DFT results

r²SCAN predicts that Hf2GeO6 (P-3m1) has a formation energy of -2.90 eV atom⁻¹.
PBEsol predicts that SrPtZnGa (#160) has a mean atomic volume of 22.2 Å³ per atom.
PBEsol predicts that Gd2Co7-type La2Ni7 has a cell length a of 4.951 angstrom, a lattice constant c of 36.34 angstrom, a D_calc of 8.893 g/cm³, an avg. NN distance rNN of 2.528 angstrom, a shortest bond length from Ni to its first coordination sphere of 2.424 angstrom and a distance from Ni to its farthest first-shell neighbor of 2.831 angstrom. Experimentally, La2Ni7 (Ce2Ni7 type, P63/mmc) has a density of 8.36 g/cm³ (X-ray density, X-ray powder diffraction).
PET-MAD-S 1.6 (machine-learned potential) predicts that ScInN2 (#2) has a B0 of 193 GPa.